Calculated properties

We ran HSE06 on C on Si's site near the interface of nitrided SiO2 on the polar faces of 4H-SiC (0.9 Å into the amorphous SiO2 from interface 2, the C face, (000-1), of 4H-SiC against nitrided SiO2, at a site bonded to 1 C + 3 O) (remark: one site in one model; one charge is only metastable; includes a wider rearrangement of the stack; its depth differs with its charge; this method missed its lab check) and found that its transition level above valence band of 4H-SiC (+1/0) is -0.52 eV, its transition level below conduction band of 4H-SiC (+1/0) is 3.66 eV, its transition level above valence band of amorphous SiO2 (+1/0) is 1.75 eV, its transition level below conduction band of amorphous SiO2 (+1/0) is 5.72 eV, its transition level above valence band of 4H-SiC (0/-1) is 4.49 eV and its transition level below conduction band of 4H-SiC (0/-1) is -1.36 eV.